compound, symmetry, system, method, remark, result, lab value
Zr3Si3N8, No. 166, -, revPBE, -, cell volume per atom 11 Å3/atom, -
LaCrSb3, No. 57, "substitutional vanadium on the chromium site, 12.5% V substitution", PBE, -, electronic DOS in a window of about ±0.4 eV centered on the Fermi energy 0.568 states/eV per atom; near-EF spin polarization 19.33 %; total magnetic moment per cell 18.09 μB; largest single-site spin moment (m_max) 2.606 μB, -
GaBNP, No. 31, -, HSE06, -, calculated maximum bandgap in the neighbourhood of the Fermi energy 1.822 eV; calculated gap between the highest occupied and lowest unoccupied levels 1.822 eV, -
W2MoSi6(001) surface, No. 71, d_slab = 4.8 Å, PBE, -, vacuum work function 5.0 eV, -
HfGeSi2O8, No. 4, -, PW91, doubtful: it includes the strain energy of another functional's geometry, formation energy -2.7 eV/atom, -
rock-salt LaAs, -, -, PBE, -, a 6.192 Å; crystallographic density Dx 5.981 g/cc; mean nearest-neighbour (NN) spacing 3.096 Å; minimum atomic pair distance r_min 3.096 Å, a = 6.13 Å (NaCl type (B1))
InGa2Al2Sb5, No. 160, -, MACE-MPA-0 (machine-learned potential), -, C44 19.80 GPa, -
Zn5SeTe4(100) surface, No. 82, d_slab = 4.7 Å, PBEsol, -, EA 3.6 eV, -
Sn2SSe3, No. 7, "isolated sheet, 2-layer", rev-vdW-DF2, -, calculated band-gap energy 0.7 eV, -
SnSi7, No. 215, "substitutional gallium on the silicon site (next to 3 Si and 1 Sn), sublattice concentration 1/28", PBE, doubtful, ΔE_sub 0.3 eV, -
ScIn2AlN4, P2/m, -, PBEsol, -, cell volume per atom 11 Å3/atom, -
IrCo2Ni3Al6, No. 69, "substitutional copper on the nickel site (8-fold site), sublattice concentration 1/6", PBE, -, a 5.776 Å; cell length b 5.778 Å; lattice parameter c 17.82 Å; mean dopant-site bond length (CN = 8) 2.533 Å; atomic volume change ΔΩ/Ω0 0.644 %, -